[r²SCAN on HSE06 geometries] AlN, Zr_{Al}–Ti_{Al} complex, charge +1, spin 1/2, about Cs symmetry, nucleus: N with 2 Al at 1.87 Å, 1 Zr at 2.03 Å and 1 Ti at 2.07 Å, 2.07 Å from the atom with the most spin (remark: in a test radical the isotropic part was over 25% off the all-electron value): isotropic ¹⁴N hfcc = -2.22 MHz, dipolar hyperfine coupling T of ¹⁴N (A∥ = A_iso + 2T) = 1.82 MHz
[rev-vdW-DF2] N adatom on Si-precovered (3.9 per nm²), Si-terminated NbSi2(10-12), 1.53 nm² cell (remark: this method missed its lab check on clean surfaces; the surface itself rearranges; the search may have missed a lower arrangement of the layer): ΔE_form (ref. NH3(g) and H2(g)) = -0.23 eV, change in adsorbate binding energy from the clean surface (positive = weakened, negative = strengthened) = 0.17 eV
[harmonic transition-state theory on RPBE//rev-vdW-DF2] elementary step HCOOH(ad) → HCOO(ad) + H(ad) on acac-modified Rh(211) (ligand density 1.7 nm⁻²), 1.78 nm² cell, acac: acetylacetonate (remark: any barrier to entering the layer is left out): base-10 logarithm of the reaction probability per incident gas molecule at 300 °C, if not blocked by the layer = -3.3
[transition-state theory on HSE06-D3(BJ)//r²SCAN+rVV10 with a ωB97M-V cluster correction] α-cristobalite SiO2(101) with 4.9 single silanols per nm², reaction O-BF2* + H2O → O-BF(OH)* + HF (co-reactant's ligand exchange; following O-H* + BF3 → O-BF2* + HF; the grafted B is bonded to one O of the surface), 1.63 nm² cell (remark: r2SCAN+rVV10 missed its lab check on barriers; the products lie above the transition state): base-10 log of the elementary-step rate constant, in s⁻¹, from the adsorbed initial state at 300 °C = 5.7, base-10 log of the elementary-step rate constant, in s⁻¹, from the adsorbed initial state at 400 °C = 6.7
[r2SCAN] amorphous In-Ga-Zn oxide (In:Ga:Zn = 3:1:2), O atom (bonded to 2 In and 2 Zn; 2.58 Å from the defect) at an O vacancy with one H 3.3 Å away (charge -1; as H on metal; the missing O was bonded to 3 In and 1 Zn; the metals nearest to the vacant site are In at 1.7 Å, In at 2.1 Å, In at 2.5 Å, In at 2.7 Å and Zn at 3.7 Å) (remark: such values missed their lab check; a learned potential made the glass; it may ionize in a larger cell; metals trap two of the electrons, and in HSE06 such forms are almost never as stable as charge +1): NQCC C_Q for ¹⁷O = -0.96 MHz, asymmetry parameter η of the electric field gradient tensor = 0.79
[optB88-vdW//rev-vdW-DF2] SiI3CH2CHCH2(ads) → CH2CHCH2(ads) + SiI3(ads) on mixed-terminated (Co/Si) CoSi2(110) (remark: the same calculation in rev-vdW-DF2 missed its lab check): transition-state energy relative to the adsorbed reactant = 1.22 eV, transition-state level on the energy profile, with the gas-phase reactant as zero = -0.61 eV
[HISS] GaAs, V_{As}–Be_{Ga} complex, net spin 1 μB at charge +1 and 0 μB at charge 0, in a metastable form at charge +1 and 0 (remark: one charge is never the lowest (negative U); such values missed their lab check): Franck–Condon relaxation energy in charge state 0 after a vertical transition from charge state +1 = 0.73 eV
[r2SCAN] N diffusion along the Σ = 9 (114)[1-10] symmetric tilt boundary in body-centered cubic Ta (remark: this method missed its lab check): ΔE_sub of N relative to the most stable N state there = 1.51 eV, relative stability of the N interstitial (energy above the lowest-energy N state there) = 0.00 eV
[HSE06 on r²SCAN geometries] amorphous oxide with a metal composition of In:Ga:Zn = 1:2:1, Ga atom (bonded to 4 O at 1.81 to 1.88 Å) (the 2nd highest in coupling of 3 such), defect-free, quenched sample 6 (remark: such values missed their lab check; a learned potential made the glass): ⁷¹Ga NMR quadrupolar coupling parameter C_Q = 12.4 MHz
[r²SCAN+rVV10] Ir(100) surface carrying 27.2 adsorbed fluorine atoms per nm², with no termination before adsorption, 1.18 nm² cell (remark: a rebuilt layer, which a real surface needn't reach; this method missed its lab check on level shifts): work function Φ = 7.95 eV, change in surface work function compared with the surface before modification = 2.22 eV
[rev-vdW-DF2] (CH3)2NNH2* → CH3N(CH2)NH2* + H* on Ru(0001) precovered with 2.0 CH2CHCHCH2/nm², 1.02 nm² cell (remark: this method missed its lab check on clean surfaces' barriers): transition-state energy relative to the adsorbed reactant = 0.57 eV, change in transition-state energy from the clean surface, with both energies relative to the gas = 0.64 eV
[RPBE on r²SCAN geometries] WC in No. 187, Ga_{W} center (remark: not checked against measurements): defect formation energy of dissolved Ga, chemical potentials fixed by bulk Ga and bulk W = 4.66 eV
[DD-PBE0 on HSE06 geometries] HfZrO4 in Pc, W on Hf's site next to Y on Hf's site, polar orthorhombic phase, Hf and Zr in alternate (001) planes, charge -1, spin 1, about C1 symmetry, nucleus: Zr with 7 O at 2.04 to 2.31 Å, 3.43 Å from the atom with the most spin (remark: hardly checked against measurements for such a metal; the isotropic part lacks core polarization): ⁹¹Zr dipolar hyperfine term T (A∥ = a_iso + 2T) = -0.46 MHz
[RPBE//rev-vdW-DF2] reaction Mo(C6H6)2* → Mo(cyclo[CCHCHCHCHCH])(C6H6)* + H* on Si-terminated tetragonal MoSi2(112) precovered with 4.8 I per nm², 1.65 nm² cell (remark: the surface itself rearranges; the layer rearranges into a higher form than its reference, and a lower one may exist; any barrier to entering the layer is left out; only an estimate, as no saddle converged): transition-state level on the energy profile, with the gas-phase reactant as zero = 2.81 eV
[DD-PBE0 on r²SCAN geometries] amorphous Si4O5N2 with one added Sn atom, mean over cells' lowest sites (remark: not checked against measurements; a learned potential made the glass; charge or spin leaves the guest in some cells): (2+/+) thermodynamic transition level above the valence band edge = 3.44 eV, (+/0) thermodynamic transition level above the valence band edge = 3.76 eV
[rev-vdW-DF2] Cp adsorbed on Ni-terminated δ-Ni2Si(100) (axes b < a < c) precovered with 15.3 Si per nm², 1.05 nm² cell: Bader charge on the adsorbate (net) = -1.65 e, work function shift upon adsorption = -0.46 eV, upper end of the adsorbate's harmonic vibrational spectrum = 3098 cm^-1
[PW6B95-D3(BJ)//ωB97X-D3(BJ)] reactant complex of the gas-phase ligand exchange Ti(N(CH3)2)2Cl2 + SiH3N(CH3)2 → Ti(N(CH3)2)3Cl + SiH3Cl, singlet (remark: not checked against measurements): ΔH(298 K) relative to separated reactants = -33.9 kJ/mol
[r²SCAN on HSE06 geometries] bixbyite Y2O3, Ca_{Y}–Al_{Y} complex, charge 0, spin 1/2, on the Y site with 6 O at a mean 2.28 Å and the Y site with 6 O at a mean 2.28 Å, about C1 symmetry, nucleus: O with 4 Y at 2.23 to 2.35 Å, 2.81 Å from the atom with the most spin (remark: a lower, rearranged state exists; in a test radical the isotropic part was over 25% off the all-electron value): isotropic part of the ¹⁷O hyperfine tensor = -13.2 MHz, anisotropic part b of the ¹⁷O hyperfine interaction (A∥ = a_iso + 2b) = -10.3 MHz
[DD-PBE0 on HSE06 geometries] tetragonal rutile SnO2, Co_{Sn} center, charge +1, spin 1, about C2v symmetry, nucleus: O with 1 Co at 1.81 Å and 2 Sn at 2.13 Å, 1.81 Å from the atom with the most spin (remark: the ground state is unsure): isotropic part of the ¹⁷O hyperfine tensor = -0.13 MHz, anisotropic part b of the ¹⁷O hyperfine interaction (A∥ = a_iso + 2b) = -10.0 MHz, ¹⁷O quadrupole coupling constant = -7.35 MHz, net unpaired spin inside the atomic Voronoi polyhedron = 0.030 electrons
[HSE06] 4H-SiC in P63mc, Mg on Si's site next to Sc on Si's site, 4H polytype, charge +1, spin 2, on the hexagonal site of Si and the quasi-cubic site of Si, about Cs symmetry, nucleus: Sc with 5 C at 2.09 to 2.87 Å, part of the defect, 2.16 Å from the atom with the most spin (remark: transition-metal guests' couplings missed their lab check; the ground state is unsure): smallest-magnitude principal value of the ⁴⁵Sc hyperfine tensor = 15.2 MHz, eigenvalue of the hyperfine matrix A(⁴⁵Sc) with the middle absolute value = 19.2 MHz, largest-magnitude principal value of the ⁴⁵Sc hyperfine tensor = 40.5 MHz, core-polarization contribution to the ⁴⁵Sc isotropic hyperfine coupling constant = -4.51 MHz
[HSE06] c-In2O3, Re_{In} center, on the In site with 6 O neighbours at a mean 2.18 Å, net spin 2 μB at charge +2 and 3 μB at charge +1, in a metastable form at charge +2 (remark: the host also self-traps holes; from an extrapolated curve; such barriers missed their lab check, and real ones can be far lower): classical barrier for hole capture at charge state +1 (configuration-coordinate diagram) = 0.26 eV
[r²SCAN with HSE06 band edges] rhombohedral YOF, Ni_{i} center (remark: a lower state may be missing): lowest thermodynamically stable charge state = -2 e
[HISS] Se at the site of a nitrogen dangling bond with three Ga neighbours, near the interface of Si3N4 grown on the polar faces of GaN, 1.0 Å into the GaN from interface 2, the N face, (000-1), of GaN against Si3N4 (remark: one site in one model; shallow levels aren't counted): stable charge state at the VBM of GaN = 2 e, stable charge state at the CBM of GaN = 0.00 e
[ωB97M-V/SMD//B3LYP-D4 with 12 explicit outer waters] the aqueous equilibrium [Sn(C2H9N2)(OH)(H2O)2]²⁺ + C2H8N2 ⇌ [Sn(C2H8N2)(C2H9N2)(OH)]²⁺ + 2 H2O, ligand, in any protonation state: ethylenediamine (remark: this method missed its lab check; the method's mean absolute error on like measurements is 2.5 log units; a structure keeps a stray imaginary mode): common logarithm of the equilibrium binding constant at 25 °C = 6.2, standard reaction free energy ΔG° at 25 °C = -35.6 kJ/mol
[r²SCAN+rVV10] zb-AlN:Be,Zr with Be on 25% and Zr on 25% of cation sites, stress-free, one quasi-random Al24Be12Zr12N48 cell: effective coordination number of Al = 4.0, mean bond length around Al = 1.897 Å, effective coordination number of Zr = 4.0, mean bond length around Zr = 2.058 Å, effective coordination number of Be = 3.6, mean bond length around Be = 1.805 Å
[HSE06] Si, Si_{i}–Bi_{Si} complex, net spin 0 μB at charge +1 and 1 μB at charge 0, in a metastable form at charge +1 (remark: it has rearranged away from the named sites; such energies were too low in their lab check): E_em for electron capture at q = +1 (vertical, if radiative) = 0.79 eV, vertical defect-to-conduction-band transition energy, initial charge 0 = 0.86 eV, E_em^vert (h⁺ capture, initial q = 0) = 0.27 eV, optical ionization energy (vertical) for hole detrapping from charge +1 = 0.35 eV
[HSE06-D3//r²SCAN+rVV10] hexafluorobutadiene adsorbed on bare hexagonal La2O3(0001), coverage 0.83 per nm², reacted: split into 3 × F (on La) and C4F3 (on La and O), 3 C-F bonds opened (remark: not checked against measurements; other products may be lower): adsorption energy of the reacted state relative to the gas-phase molecule (negative if exothermic) = -5.26 eV
[rev-vdW-DF2] SiH3N(CH3)2* dissociation to SiH2N(CH3)2* + H* on the (112) face of Si-terminated tetragonal WSi2 carrying 4.8 CH3 per nm², 1.24 nm² cell (remark: this method missed its lab check on clean surfaces' barriers; the surface itself rearranges; it binds differently on the clean surface): change in transition-state energy from the clean surface, with both energies relative to the gas = 2.04 eV
[binary-encounter-Bethe (BEB) theory on G0W0 levels//ωB97X-D3(BJ)] gaseous TaH2F3, name: trifluorodihydridotantalum (remark: not checked against measurements): peak total electron-impact ionisation cross-section = 8.36 Å², electron ionization (EI) cross-section peak energy = 100 eV
[HSE06 on r²SCAN geometries] amorphous In-Ga-Zn oxide (In:Ga:Zn = 2:1:2), Zn atom (bonded to 4 O at 1.93 to 2.03 Å) (the higher in coupling of 2 such), defect-free, quenched sample 6 (remark: such values missed their lab check; a learned potential made the glass): C_Q (e²qQ/h) of ⁶⁷Zn = 18.7 MHz
[BEEF-vdW on rev-vdW-DF2 geometries] bare NiAl(110), ordered monolayer of the phosphonic acid C10H6F17O3P (R-PO(OH)2 → RPO3* + H2, R = 1H,1H,2H,2H-perfluorodecyl), 2.89 molecules per nm², 1 per cell (remark: not checked against measurements): SAM formation energy per molecule vs the unfunctionalized surface and gas-phase precursor (negative if exothermic) = -2.73 eV, bare-surface work function Φ_0 = 4.91 eV
[r2SCAN] VN in No. 225, in tension along [110], other stresses relaxed (remark: in r2SCAN the structure is unstable, or nearly so, even before it's strained): relative change in volume ΔV/V_0 under 15% tensile strain = 4.3 %, relative change in volume ΔV/V_0 under 17.5% tensile strain = 5.6 %, relative change in volume ΔV/V_0 under 20% tensile strain = 6.9 %, relative change in volume ΔV/V_0 under 22.5% tensile strain = 8.3 %, relative change in volume ΔV/V_0 under 25% tensile strain = 9.8 %, relative change in volume ΔV/V_0 under 27.5% tensile strain = 11.5 %